{"formula": "ordered BeSiP₁.₅Sb₀.₅", "sg": "C2", "xc": "MACE-MPA-0 (machine-learned potential)", "bulk modulus K [GPa]": 82}
{"formula": "Ir4Sb4TeSe3", "sg": "R3", "xc": "PBEsol", "bulk modulus K [GPa]": 146}
{"formula": "Ga₆P₃SbAs₂", "sg": "Cm", "xc": "GFN1-xTB (tight binding)", "bulk modulus K [GPa]": 62}
{"formula": "GdAgTe2", "sg": "P-421m", "xc": "MACE-MPA-0+D3(BJ) (machine-learned potential)", "bulk modulus K [GPa]": 43}
{"formula": "In3AlSb2As2", "sg": "C2", "xc": "SevenNet-0 (machine-learned potential)", "bulk modulus K [GPa]": 45}
{"formula": "Rb₂KCl₃", "sg": "P3̄m1", "xc": "PBEsol", "bulk modulus K [GPa]": 17}
{"formula": "ordered PbSnTe₁.₅Se₀.₅", "sg": "Cm", "xc": "PET-OMAD-S (machine-learned potential)", "bulk modulus K [GPa]": 41}
{"formula": "MnCr₇", "sg": "I4/mmm", "xc": "PET-OMat-S (machine-learned potential)", "bulk modulus K [GPa]": 184}